Simulation summary

Compound	Symmetry	Theory	Result
CuNiSbS3	P212121	DFT-r2SCAN	formation energy -0.39 eV/atom
Si24Se47S	P1	rev-vdW-DF2	net magnetic moment 0.00 μB/atom